DFT results

Task: estimate the r2SCAN result for CaCd2Al2 (I4/mmm).
Answer: magnetic moment 0.00 Bohr magnetons per atom

Task: estimate the HSE06 result for orthorhombic Pb2Cl3F (Cmmm, No. 65).
Answer: magnetic moment 0.00 Bohr magnetons per atom

Task: estimate the r2SCAN result for tetragonal MgSn (P4/mmm, No. 123).
Answer: magnetic moment 0.00 Bohr magnetons per atom

Task: estimate the r2SCAN result for Mn4CdZn2Al (I4/mmm) (remark: the magnetic order is undecided).
Answer: magnetic moment 0.00 Bohr magnetons per atom

Q: What does r2SCAN give for monoclinic Ba2HgO2I2 (C2/m, No. 12)?
A: The magnetic moment is 0.00 Bohr magnetons per atom.

Q: What does r2SCAN give for hexagonal Ba2La3As4 (P63/mcm, No. 193)?
A: The magnetic moment is 0.00 Bohr magnetons per atom.

Q: What does r2SCAN give for CrBe2 (P63/mmc)?
A: The magnetic moment is 0.00 Bohr magnetons per atom.

Task: estimate the r²SCAN+rVV10 result for NaScTe2 (R-3m).
Answer: magnetic moment 0.00 Bohr magnetons per atom

Task: estimate the r2SCAN result for rhombohedral Cu2Mg3S4 (R-3m, No. 166).
Answer: magnetic moment 0.00 Bohr magnetons per atom

Q: What does r2SCAN give for Cs2PbTa2O7 (R-3m)?
A: The magnetic moment is 0.00 Bohr magnetons per atom.

Task: estimate the r2SCAN result for orthorhombic HfRhIr (Pnma, No. 62).
Answer: magnetic moment 0.00 Bohr magnetons per atom

Task: estimate the r²SCAN+rVV10 result for tetragonal LiTmTe2 (I-42d, No. 122) (remark: 4f moments left out).
Answer: magnetic moment 0.00 Bohr magnetons per atom

Q: What does r²SCAN+U give for CrO2 (I-42d)?
A: The magnetic moment is 0.67 Bohr magnetons per atom.
In experiments on CrO2 (rutile, P42/mnm), the saturation moment per atom is 0.67 μB (magnetization).

Q: What does PBE give for tetragonal HfTiMo (P4122, No. 91)?
A: The magnetic moment is 0.00 Bohr magnetons per atom.

Q: What does r²SCAN+U give for cubic KNiMoF6 (F-43m, No. 216)?
A: The magnetic moment is 0.56 Bohr magnetons per atom.

Q: What does r2SCAN give for orthorhombic Pd3Ge (Pnma, No. 62)?
A: The magnetic moment is 0.00 Bohr magnetons per atom.

Task: estimate the r2SCAN result for rhombohedral AgBiO2 (R-3m, No. 166).
Answer: magnetic moment 0.00 Bohr magnetons per atom

Q: What does r²SCAN+U give for monoclinic Mn2O(BO3) (P21/c, No. 14)?
A: The magnetic moment is 0.00 Bohr magnetons per atom.

Task: estimate the r2SCAN result for cubic LaMgAg2 (Fm-3m, No. 225).
Answer: magnetic moment 0.00 Bohr magnetons per atom

Q: What does PBE give for fluorite-type gadolinium dihydride?
A: The magnetic moment is 0.00 Bohr magnetons per atom.

Q: What does PBE0 give for tetragonal KBiF6 (potassium hexafluorobismuthate) (I4/m, No. 87)?
A: The magnetic moment is 0.00 Bohr magnetons per atom.

Task: estimate the r2SCAN result for cubic TaVMoOs (F-43m, No. 216).
Answer: magnetic moment 0.00 Bohr magnetons per atom

Task: estimate the r2SCAN result for hexagonal Tm2Ru3Al (P63/mmc, No. 194) (remark: 4f moments left out).
Answer: magnetic moment 0.36 Bohr magnetons per atom

Task: estimate the r2SCAN result for rhombohedral YCuZn2Te4 (R3m, No. 160).
Answer: magnetic moment 0.00 Bohr magnetons per atom